Compound & Symmetry & System & Method & Remark & Result \\
\hline
hydroxylated ($\bar{1}$11) surface of monoclinic HfO$_{2}$ with 2.3 terminal OH/nm² and 2.3 bridging OH/nm² & - & gain peak (mostly the antisymmetric stretch of H bonded to Hf and Si; the lower in wavenumber of 2 such) in the infrared difference spectrum (after less before, reacting groups only, field normal to the surface, 20 cm-1 line width) of the step O-H* + SiH3(NSi2H6) → O-SiH3* + disilazane, in-plane cell area of 1.3 nm² & r²SCAN+rVV10 & such values missed their lab check in r2SCAN+rVV10; the product may have lower forms & ω$_{harm}$ 1482 cm-1 \\
bixbyite In2O3 & Ia-3 & Al on In's site next to N on O's site, charge +2, C1 symmetry, local vibrational mode: the 3rd highest of 3 found about its light atoms, in a phonon gap & RPBE at r²SCAN's lattice & its lab check passed, but had no case like this & harmonic vibrational wavenumber 273 cm-1 \\